formula & case & functional & remark & EA [eV] \\
\hline
CdBiSbTe$_{4}$ & isolated sheet & LDA & - & 4.6 \\
SnCdSe2 & sheet, +1.5% uniaxial strain along a shortest lattice vector & HSE06@PBE & doubtful & 3.9 \\
lead tin oxide (PbSnO$_{2}$) & isolated sheet & PBE & - & 2.2 \\
aluminum nitride (AlN) & isolated sheet, -0.8% uniaxial strain along the shortest lattice vector & PBEsol & - & 2.4 \\
HgGeBr$_{5}$Cl & isolated sheet & PBE+D3 & doubtful & 5.3 \\
CrCl3 & sheet & PBE & - & 5.0 \\
TiSeTe & isolated sheet & PW91 & doubtful & 5.2 \\
Hf2ZrS3Se3 & sheet, +2% uniaxial strain along a shortest lattice vector, other dimensions held & HSE06@PBE & - & 4.7 \\
SnGeBi$_{4}$Te$_{8}$ & isolated sheet & PBEsol & - & 4.3 \\
Cu2WS4 & sheet & PBEsol & - & 4.1 \\
tin selenide (SnSe) & isolated sheet, ε$_{biax}$ = +2% in plane & LDA & doubtful: the k-points may have missed a band edge, or a crossing of bands & 3.8 \\
NiIBr & sheet & r²SCAN & doubtful & 4.3 \\
GeSSe & sheet & PBE+D3(BJ) & doubtful & 5.8 \\
MoSTe & isolated sheet, -2% uniaxial strain along the shortest lattice vector & r²SCAN & doubtful & 4.9 \\
MoSeTe & isolated sheet, ε$_{biax}$ = +2.4% in plane & PBE & doubtful & 4.5 \\
AlGa5Se6 & sheet, +1.5% biaxial strain in its plane & PBEsol & doubtful & 4.2 \\
zirconium titanium sulfide (ZrTiS$_{6}$) & isolated sheet, ε$_{biax}$ = +3% in plane & PBEsol & doubtful & 5.2 \\
tin vanadium oxide (Sn$_{3}$V$_{2}$O$_{8}$) & isolated sheet & PBE & - & 3.5 \\
HfZrS4 & sheet & PBE & - & 5.3 \\
Ge$_{4}$P$_{2}$BrCl & isolated sheet & PBEsol & doubtful & 4.2 \\
manganese nickel chloride (MnNiCl$_{4}$) & isolated sheet, cell parameters taken from CdNiCl$_{4}$ & HSE06 & - & 4.0 \\
W3S5Se & sheet, +2.25% uniaxial strain along a shortest lattice vector, other dimensions held & HSE06@PBE & doubtful & 3.6 \\
AsSbSeTe$_{2}$ & isolated sheet & PBE & - & 4.3 \\
tungsten molybdenum sulfide (WMoS$_{4}$) & isolated sheet, cell parameters taken from WMoSe$_{4}$ & r²SCAN & - & 4.9 \\